Computed values

| Formula | System | Method | Remark | Result |
|---|---|---|---|---|
| amorphous In-Ga-Zn-O (In:Ga:Zn = 2:1:3) | O atom (neighbours Zn at 2.01 Å (which has 4 O), Zn at 2.04 Å (5 O), In at 2.12 Å (5 O), In at 2.15 Å (5 O); 2.12 Å from the defect) at an O vacancy (charge +2; the missing O was bonded to 1 In, 1 Ga and 2 Zn; nearest metals Zn at 1.8 Å, In at 2.1 Å, Zn at 2.5 Å, Ga at 2.7 Å and Zn at 3.1 Å) | r2SCAN with half a core hole | such values missed their lab check; a learned potential made the glass; includes a lasting rearrangement of the glass | shift of the onset of the O K-edge absorption (relative to the same atom without the defect) 0.15 eV; shift of the centroid of the O K-edge absorption (relative to the same atom without the defect) 0.49 eV |
| amorphous Ga-Zn oxide (Ga:Zn = 5:1) | O atom (neighbours Ga at 1.82 Å (which has 4 O), Ga at 1.86 Å (3 O), Zn at 1.95 Å (3 O); 2.93 Å from the defect) at an O vacancy (charge 0; the missing O was bonded to 3 Ga; nearest metals Ga at 1.4 Å, Ga at 1.6 Å, Ga at 2.6 Å, Ga at 3.3 Å and Ga at 3.3 Å) | r2SCAN with a full core hole | such values missed their lab check; a learned potential made the glass; includes a lasting rearrangement of the glass | shift of the onset of the O K-edge absorption (relative to the same atom without the defect) -0.22 eV; shift of the centroid of the O K-edge absorption (relative to the same atom without the defect) 0.23 eV |
| In-Zn-O in the amorphous phase (In:Zn at. ratio 1:2) | O atom (neighbours Zn at 2.02 Å (which has 5 O), Zn at 2.13 Å (5 O), In at 2.17 Å (5 O), In at 2.19 Å (5 O); 2.45 Å from the defect) at an O vacancy (charge 0; the missing O was bonded to 2 In and 3 Zn; nearest metals Zn at 2.0 Å, In at 2.0 Å, Zn at 2.1 Å, In at 2.2 Å and Zn at 2.5 Å) | LAK with a full core hole on r2SCAN geometries | such values missed their lab check; a learned potential made the glass; it may ionize in a larger cell | shift of the onset of the O K-edge absorption (relative to the same atom without the defect) -0.27 eV; shift of the centroid of the O K-edge absorption (relative to the same atom without the defect) 0.00 eV |
| a-InGaZnO4 obtained at a quenching rate of 270 K ps⁻¹ | O atom (of a hydroxyl; neighbours Ga at 1.92 Å (which has 4 O), Zn at 2.17 Å (4 O), In at 2.19 Å (6 O); H at 0.989 Å; 0.99 Å from the defect) at interstitial H (charge +1; as a hydroxyl; nearest metals Ga at 2.4 Å, Zn at 2.6 Å, Ga at 2.6 Å, In at 2.7 Å and In at 2.7 Å) | LAK with a full core hole on r2SCAN geometries | such values missed their lab check; a learned potential made the glass | shift of the onset of the O K-edge absorption (relative to the same atom without the defect) 2.35 eV; shift of the centroid of the O K-edge absorption (relative to the same atom without the defect) 1.02 eV |
| non-crystalline Ga2O3 | O atom (of those within 4 Å) whose 1s level changes most at an O vacancy (charge 0) | r2SCAN with a full core hole | such values missed their lab check; a learned potential made the glass; some sites include a lasting rearrangement of the glass | shift of the onset of the O K-edge absorption (relative to the same atom without the defect, mean over 33 sites) -0.35 eV; shift of the onset of the O K-edge absorption (relative to the same atom without the defect, lowest of 33 sites) -1.22 eV; shift of the onset of the O K-edge absorption (relative to the same atom without the defect, highest of 33 sites) 0.69 eV; scatter (1σ) of the shift of the onset of the O K-edge absorption (over 33 sites) 0.43 eV; shift of the onset of the O K-edge absorption (relative to the same atom without the defect, mean over the 28 sites where it's bonded to 3 Ga) -0.31 eV |
| amorphous In-Ga-Zn-O (In:Ga:Zn = 2:3:1) | O atom (neighbours Ga at 1.94 Å (which has 6 O), Ga at 1.97 Å (5 O), In at 2.06 Å (5 O); 2.81 Å from the defect) at an O vacancy (charge 0; the missing O was bonded to 2 In and 1 Ga; nearest metals In at 2.2 Å, In at 2.3 Å, Ga at 2.9 Å, In at 3.0 Å and Zn at 3.4 Å) | r2SCAN with a full core hole | such values missed their lab check; a learned potential made the glass; it may ionize in a larger cell | shift of the onset of the O K-edge absorption (relative to the same atom without the defect) -0.89 eV; shift of the centroid of the O K-edge absorption (relative to the same atom without the defect) -0.11 eV |
| amorphous Ga-Zn oxide (Ga:Zn = 2:1) | O atom (neighbours Ga at 1.86 Å (which has 4 O), Ga at 1.89 Å (4 O), Ga at 1.95 Å (3 O); 3.18 Å from the defect) at an O vacancy (charge 0; the missing O was bonded to 2 Ga and 1 Zn; nearest metals Zn at 1.6 Å, Ga at 1.7 Å, Ga at 2.4 Å, Ga at 3.1 Å and Ga at 3.2 Å) | r2SCAN with a full core hole | such values missed their lab check; a learned potential made the glass | shift of the onset of the O K-edge absorption (relative to the same atom without the defect) -0.60 eV; shift of the centroid of the O K-edge absorption (relative to the same atom without the defect) 0.16 eV |